{"compound": "bcc molybdenum", "system": "+1.6% isotropic strain within the (111) plane", "method": "revTPSS", "remark": "doubtful", "strain-induced change in total energy [meV per atom]": 11.74}
{"compound": "Rb2PbZnF6", "space_group": "Fm-3m, No. 225", "method": "DFT (PBEsol)", "heat of formation [eV per atom]": -2.50}
{"compound": "Ca2MgAl2Se6", "space_group": "P1, No. 1", "method": "HSE06 hybrid DFT", "volumetric mass density [g/cm³]": 3.178, "average nearest-neighbor distance ⟨dNN⟩ [Å]": 2.461, "a-axis length [Å]": 7.439, "unit-cell parameter b [Å]": 7.547, "c-axis length [Å]": 7.712, "average distance from Mg to its 4 nearest neighbors [Å]": 2.548}
{"compound": "La2NiAg", "space_group": "P4/mmm, No. 123", "method": "DFT (PBEsol)", "remark": "without LO-TO splitting", "highest optical phonon frequency at Γ [cm-1]": 115}